N on O's site in amorphous In-Ga-Zn oxide (In:Ga:Zn = 10:1:1), at an O site originally bonded to In at 2.09 Å, In at 2.15 Å, In at 2.26 Å, In at 2.42 Å by HISS (remark: a learned potential made the glass; not checked against measurements, and a related check on crystals missed; one site in one model) => energy change on filling the oxygen vacancy from ½N2 (charge 0 before and -1 after, Fermi level at the conduction band edge, negative if favourable) 0.31 eV, energy change on filling the oxygen vacancy from ½N2 (charge +2 before and -1 after, Fermi level at the conduction band edge, negative if favourable) -0.26 eV